Computed values

single Hf atom on free-standing monolayer 1H-WSe$_{2}$ with a single W vacancy, adsorbed from above by r2SCAN+rVV10 -> Bader charge of Hf 1.86 e, local magnetic moment on the Hf atom from Hirshfeld partitioning 0.19 Bohr magnetons, total spin magnetic moment 2 Bohr magnetons, shortest Hf-Se distance 2.61 angstrom, shortest Hf-W distance 3.29 angstrom
amorphous In-Ga-Zn oxide (In:Ga:Zn = 2:3:1), Ga atom (neighbours O at 1.82, 1.83, 1.88 and 1.91 Å; H at 2.19 Å; nearest metal Ga at 3.06 Å; 2.19 Å from the defect) at interstitial H (charge 0; as H on metal; nearest metals Zn at 1.8 Å, Ga at 2.2 Å, In at 2.5 Å, Ga at 3.2 Å and Ga at 3.4 Å) by HSE06 on r2SCAN geometries (remark: a learned potential made the glass; the structure isn't a minimum in HSE06; this method's Ga and In couplings were 30 to 70% too small in two measured radicals; the isotropic part lacks core polarization; this form is never the stable one in HSE06) -> ⁶⁹Ga Fermi-contact hyperfine constant -76.8 MHz, principal value of A(⁶⁹Ga) with the smallest magnitude -67.9 MHz, intermediate-magnitude principal component of the gallium-69 hyperfine interaction -80.3 MHz, principal ⁶⁹Ga hyperfine coupling constant of largest magnitude -82.2 MHz
H-terminated Si(110) except at the reaction site, reaction GeH3* + H* → GeH2* + H2(g) (elimination from an adsorbed fragment; the group's H leaves with the other site's H) at two bonded surface atoms (Si-GeH3 and Si-H), 1.25 nm² slab cell by HSE06-D3(BJ)//r2SCAN+rVV10 with a ωB97M-V cluster correction (remark: not checked against measurements; may be too high, as the path was followed without spin; the path's product lies well above the lowest) -> reverse reaction barrier relative to the adsorbed product state 0.23 eV
gas-phase reaction Zr(vinyl)(NMe2)3 → ZrH(NMe2)3 + C2H2 by r2SCAN-D4//PBE0-D3(BJ) (remark: not checked against measurements; the saddle lies below the separated products) -> one-step enthalpic barrier at 298 K 184.8 kJ/mol
NO⁻ formation by electron attachment to gas-phase NO$_{2}$ with loss of a neutral oxygen atom by r2SCAN-D4//ωB97X-D3(BJ) (remark: not checked against measurements) -> thermochemical onset at 0 K 3.31 eV
zinc-blende SiC, calculated under the RTA at a temperature of 300 K by r2SCAN + Boltzmann transport (3- and 4-phonon and isotope scattering) -> frequency below which phonons contribute 10% of κ$_{L}$ 1.4 THz, frequency below which phonons contribute 50% of κ$_{L}$ 5.4 THz, frequency below which phonons contribute 90% of κ$_{L}$ 11 THz
OH-terminated amorphous Al$_{2}$O$_{3}$ (7.2 OH nm⁻²), CF3COOH adsorbed, 1.11 nm² slab cell, gas phase at 10 Pa by transition-state theory on optB88-vdW//r2SCAN+rVV10 (remark: not checked against measurements; one patch of a glass that a learned potential made; the slab has a lower form) -> log10 θ$_{eq}$ of the intact molecule at 250 °C, neglecting reactions -0.9
IrAl intermetallic (Pm$\bar{3}$m), hydrogen atoms inserted at random interstitial positions, defect-to-lattice-site ratio 11.8:100 by r2SCAN on PBEsol geometries (remark: a cell changed shape, which a film might not allow; not fully relaxed) -> density of states at the Fermi level 0.21 states/(eV atom)
reaction Nb(Cp)* → Nb(cyclo[CCHCHCHCH])* + H* on Si-terminated NbSi2(10-12) by RPBE//rev-vdW-DF2 (remark: the barrier may be too low, as DFT didn't follow the whole path) -> E$_{a}$ from the adsorbed reactant 1.77 eV
adsorbate-free Cu(111), surface Cu atom (bonded to 9 Cu, and to Cl of the adsorbate; 0.1 Å above the adsorbate-free surface's top heavy atom; one of 3 alike) beside the adsorbed product of the step HfCl4 → HfCl3* + Cl*, surface coverage 1.14 nm⁻² by r2SCAN+rVV10 (remark: the product may have lower forms) -> length of the shortest copper–copper bond 2.48 angstrom, maximum bond distance r$_{max}$(Cu–Cu) 2.61 angstrom, Cu–Cl bond length to the adsorbate 2.36 angstrom
H-covered silicon (001) surface with 2×1 periodicity, apart from the reaction site, containing one subsurface Ga atom just under the reaction site, reaction SiH2Cl2(g) → SiH2Cl* + Cl* (dissociative adsorption) at the two atoms of one dimer (bare Si and bare Si), 2.36 nm² slab cell by r2SCAN+rVV10 -> d(Si–Si) at the TS (bond formed) 2.72 angstrom, transition-state interatomic distance of the Cl–Si bond made in the reaction 2.26 angstrom, TS bond length of the Si–Cl bond that is cleaved 2.32 angstrom, lower bound on the imaginary frequency of the transition state 151 cm-1
SiO$_{2}$(101) surface (α-cristobalite) bearing 4.9 OH/nm² as single silanols, reaction O-SiMe3* + BCl3 → O-BCl2* + SiMe3Cl (inhibitor's displacement; following O-H* + SiMe3(NMe2) → O-SiMe3* + HNMe2; the grafted Si is bonded to one O of the surface), 1.63 nm² slab cell by transition-state theory on ωB97M-V//r2SCAN+rVV10 with a CCSD(T) cluster correction (remark: not checked against measurements) -> log10 of the reaction rate per free site in s⁻¹ from the gas at 1 Torr and 100 °C -17.3, log10 of the reaction rate per free site in s⁻¹ from the gas at 1 Torr and 200 °C -13.8, log10 of the reaction rate per free site in s⁻¹ from the gas at 1 Torr and 300 °C -11.5, log10 of the reaction rate per free site in s⁻¹ from the gas at 1 Torr and 400 °C -9.8, common logarithm of the rate constant in s⁻¹ for the adsorbed reactant to cross the barrier at 100 °C -13.0, common logarithm of the rate constant in s⁻¹ for the adsorbed reactant to cross the barrier at 200 °C -7.8
polar orthorhombic HfO$_{2}$ (space group 29) with cation-site Al at 6.25% and compensating O vacancies on 1.56% of the O sublattice, (111) film, +1% biaxial strain, Hf$_{30}$Al$_{2}$O$_{63}$ SQS cell, homogeneous polarization switching via Pbcm with O crossing the cation planes by HSE06 on r2SCAN+rVV10 geometries -> computed E$_{gap}$ (at the transition state) 5.2 eV
bare Al(111), reaction MoOCl4 → MoOCl3* + Cl* (dissociative adsorption), 1.10 nm² cell by RPBE//r2SCAN+rVV10 (remark: r2SCAN+rVV10 missed its lab check on barriers; a lower path may exist; a structure isn't fully relaxed) -> transition-state energy relative to the separated reactants -1.07 eV, energy barrier of the reverse step 0.68 eV
single Li atom on freestanding pristine monolayer 1H-MoS$_{2}$ by HSE06+rVV10 on r2SCAN+rVV10 geometries (remark: not checked against measurements) -> through-sheet diffusion barrier from where the atom lands 3.94 eV
amorphous In-Ga-Zn oxide (In:Ga:Zn = 2:1:2), O atom (bonded to 2 In and 1 Zn; 3.44 Å from the defect) at an O vacancy (charge +2; the missing O was bonded to 1 In and 3 Zn; nearest metals Zn at 1.8 Å, Zn at 2.7 Å, In at 3.1 Å, Zn at 3.5 Å and Ga at 3.6 Å) by LAK on r2SCAN geometries (remark: such values missed their lab check; a learned potential made the glass; includes a lasting rearrangement of the glass; the sign means little, as η is near 1) -> ¹⁷O quadrupolar coupling constant C_Q -2.33 MHz
POF$_{3}$(ads) → PF$_{3}$(ads) + O(ads) on the Rh(211) surface by r2SCAN+rVV10//rev-vdW-DF2 (remark: not checked against measurements; the slab's lower magnetic state isn't used) -> Δ$_{r}$E for separately adsorbed species -0.47 eV
gas-phase reaction Mg(NEt2)2 → MgH(NEt2) + EtN=CHMe by PBE0-D3(BJ) -> magnitude of the imaginary frequency at the transition state 496 cm-1, d$_{TS}$(C-H), breaking bond 1.834 angstrom, d$_{TS}$(Mg-N), breaking bond 2.095 angstrom, internuclear distance of the partially formed Mg-H bond in the activated complex 1.811 angstrom
bare amorphous InGaZnO4, F atom (bonded to Ga and Zn of the surface) of reacted F2 (split into F (on Ga and Zn) and F (on Zn)), coverage 0.86 per nm² by HSE06 ΔSCF on r2SCAN+rVV10 geometries (remark: not checked against measurements; one small patch, and a learned potential made the glass; other products may be lower) -> F 1s core-electron binding energy shift (ΔCEBE) relative to F bound to F in an isolated F$_{2}$ molecule -6.26 eV
the reaction CHCHNH* → CHCHN* + H* on Al/Ni-terminated NiAl(110) by rev-vdW-DF2 (remark: not checked against measurements) -> Δ$_{r}$E for separately adsorbed species 0.20 eV
SiH2(NHtBu)2 adsorbed on a free monolayer of h-BN, coverage 0.74 per nm², intact by ωB97M-V//r2SCAN+rVV10 (remark: not checked against measurements) -> electronic adsorption energy ΔE$_{ads}$, exothermic negative -0.75 eV
B interstitial in a stack of monoclinic HfO$_{2}$(001) between two Ti$_{3}$AlC(001) electrodes, in the outermost electrode plane at interface 1, 7.5×10¹³ cm⁻² by LAK (remark: one site in one model; not checked against measurements) -> formation energy at the electrode's Fermi level (against α-rhombohedral B) -0.83 eV
gaseous SeHI, name: hydridoiodoselenium by ωB97M-V without VV10//ωB97X-D3(BJ) -> net dipole moment 0.78 D
rutile TiO$_{2}$–ZrO$_{2}$ with (100) superlattice ordering, 2 and 1 cation planes in turn, stress-free, space group Pnn2, the ideal rutile cell's axes by LDA (remark: not checked against measurements; the rutile cell can't hold a distortion that may lower it; the cell is polar, so this may be a frozen ferroelectric's response; undoped rutile TiO2 comes out much too soft) -> polarization estimated from nominal ionic charges 19.0 μC/cm2
Hf$_{0.5}$Zr$_{0.5}$O$_{2}$ in the tetragonal P42/nmc structure with Ga replacing 6.25% of the cations, charge-balanced by vacancies on 1.56% of the O sites, zero external stress, random alloy modelled by one Hf$_{15}$Zr$_{15}$Ga$_{2}$O$_{63}$ SQS by r2SCAN+rVV10 -> volume per cation site 33.07 Å³
chromium–rubidium neutral-atom pair in isolation, lowest-energy state found, classical scattering from the repulsive branch, as a function of c.m. collision energy by scalar-relativistic ωB97M-V (remark: not checked against measurements) -> diffusion cross section at 100 eV 4.04 Å², diffusion cross section at 300 eV 2.45 Å², diffusion cross section at 1000 eV 1.30 Å², diffusion cross section at 3000 eV 0.639 Å²
clean W(110) vs. a-Si$_{3}$N$_{4}$ bearing 4.3 NH$_{2}$/nm² and 4.3 NH/nm², initial uptake of bis(cyclopentadienyl)dihydridomolybdenum after the inhibitor aniline (100 Pa; a layer with a one-molecule gap in each cell wherever it stays), gas-phase precursor at a pressure of 10 Pa by transition-state theory on r2SCAN+rVV10 (no better than guessing on published processes) (remark: this method missed its lab check on sticking probabilities; first steps on ideal surfaces, not a film's selectivity; one patch of a glass that a learned potential made; the slab has a lower form; this approach missed its lab check on selectivity; uptake on W(110) may be too high) -> log10(R_W(110)/R_Si$_{3}$N$_{4}$) for uptake at 150 °C 21.8, log10(R_W(110)/R_Si$_{3}$N$_{4}$) for uptake at 250 °C 18.7, log10(R_W(110)/R_Si$_{3}$N$_{4}$) for uptake at 350 °C 16.6
amorphous InGaZnO_x (In/Ga/Zn molar ratio 2/2/1), O atom (bonded to 2 In and 1 Zn at 1.85 to 2.07 Å), pristine structure from quench run 6 by HSE06 on r2SCAN geometries (remark: such values missed their lab check; a learned potential made the glass) -> ¹⁷O quadrupolar coupling constant C_Q 4.61 MHz
hydroxylated monoclinic HfO2(-111), with 2.3 terminal OH and 2.3 bridging OH per nm², S atom (in CH3O3S; bonded to 3 O and C) of reacted MeSO3H (split into CH3O3S (on Hf) and H (on O)), coverage 0.76 per nm² by r2SCAN on r2SCAN+rVV10 geometries (remark: other products may be lower) -> Bader effective charge of sulfur in the ground state 3.20 e, Bader charge on S in the core-hole state, including the charge of the hole 2.35 e, adsorbate's uptake of Bader electrons in response to core ionisation (overstates the charge transfer) 0.16
electron-attachment-induced cleavage of vapor-phase SiH$_{2}$FCl into neutral SiHFCl and the atomic hydrogen anion by ωB97M-V//ωB97X-D3(BJ) (remark: not checked against measurements) -> thermochemical onset at 0 K 3.24 eV
O vacancy with added NH near the interface of amorphous Al2O3 on bixbyite In2O3(001), depth into In$_{2}$O$_{3}$ (bixbyite) from interface 1: 0.0 Å by HSE06 (remark: one site in one model) -> total spin magnetisation in charge state +2 0.00 Bohr magnetons
AlN (aluminum nitride), Si atom occupying a N lattice site, charge 0, spin 1/2, about C1 symmetry, nucleus: Si with 4 Al at 2.22 to 2.27 Å, part of the defect and with the most spin by r2SCAN on HSE06 geometries (remark: the isotropic part lacks core polarization) -> Si-29 contact hyperfine constant -15.1 MHz, A$_{dip}$(²⁹Si) (A∥ = A$_{iso}$ + 2A_dip) -71.4 MHz